First-principles data

Crystal	Case	Method	Remark	Result
gas-phase silyl group transfer between InF3 and Si2H6 producing In(SiH3)F2 and SiH3F	-	r2SCAN-D4//ωB97X-D3(BJ)	not checked against measurements	reaction enthalpy at 298 K -143.8 kJ/mol
gas-phase reaction SbH2(SiMe3) → SbH + SiHMe3	-	CCSD(T)//PBE0-D3(BJ)	not checked against measurements	reaction enthalpy at 298 K 118.5 kJ/mol
bimolecular oxidative-addition reaction between Co(CH2CHCH2)(CO)2(g) and H2(g) producing CoH2(CH2CHCH2)(CO)2(g)	-	ωB97M-V//ωB97X-D3(BJ)	this method missed its lab check on transition metals' reaction enthalpies; a species has a lower, rearranged form	reaction enthalpy at 298 K 24.1 kJ/mol; Gibbs energy of reaction at 100 °C and 1 bar 68.5 kJ/mol; Gibbs energy of reaction at 200 °C and 1 bar 80.6 kJ/mol; Gibbs energy of reaction at 300 °C and 1 bar 92.9 kJ/mol; Gibbs energy of reaction at 400 °C and 1 bar 105.2 kJ/mol
gas-phase reaction Hf(CH3O)(MeCp)2(CH3) + Si(OH)(NH2)3 → Hf(OSi(NH2)3)(MeCp)2(CH3) + CH3OH	second reactant: a molecular model of a silanol on nitride; surface modeled: silicon nitride	PBE0-D3(BJ)//ωB97X-D3(BJ)	not checked against measurements	reaction enthalpy at 298 K -28.6 kJ/mol
gas-phase reaction CH2C(NH2)NH2 → CH2C(NH)NH2 + H	-	rev-vdW-DF2//PBE0-D3(BJ)	-	reaction enthalpy at 298 K 354.6 kJ/mol
gas-phase reaction Sn(iPr)4 → SnH(iPr)3 + propene	-	ωB97M-V//PBE0-D3(BJ)	not checked against measurements	reaction enthalpy at 298 K 91.8 kJ/mol; Gibbs energy of reaction at 298 K and 1 bar 37 kJ/mol; Gibbs energy of reaction at 500 K and 1 bar -2 kJ/mol; Gibbs energy of reaction at 700 K and 1 bar -40 kJ/mol
the gas-phase reaction Rh(CH2CHCHCH2)Cp → RhCp + CH2CHCHCH2	-	optB88-vdW//PBE0-D3(BJ)	not checked against measurements	reaction enthalpy at 298 K 332.8 kJ/mol
the gas-phase reaction SiH3(NiPr2) + HF → SiH3F + HNiPr2	-	PBE0-D3(BJ)	not checked against measurements	reaction enthalpy at 298 K -80.2 kJ/mol; reaction entropy at 298 K and 1 bar 18 J/(mol K)
gas-phase reaction BiH2(iBu) → BiH3 + Me2C=CH2	-	r2SCAN-D4//PBE0-D3(BJ)	not checked against measurements	reaction enthalpy at 298 K 78.6 kJ/mol
gas-phase reaction IrH(PF3)4 → IrH(PF3)3 + PF3	-	optB88-vdW//PBE0-D3(BJ)	not checked against measurements	reaction enthalpy at 298 K 134.2 kJ/mol
gas-phase reaction La(OiPr)3 + NH3 → La(NH2)(OiPr)2 + iPrOH	-	ωB97M(2)//PBE0-D3(BJ)	not checked against measurements	reaction enthalpy at 298 K 90.6 kJ/mol
gas-phase oxidative addition Ru(tmm)(CO)2 + HI → RuH(tmm)I(CO)2	tmm: trimethylenemethane	r2SCAN-D4//ωB97X-D3(BJ)	the same calculation in ωB97M-V missed its lab check on transition metals' reaction enthalpies; a species has a lower, rearranged form; a species is a high-lying triplet, not what would really form	reaction enthalpy at 298 K 12.8 kJ/mol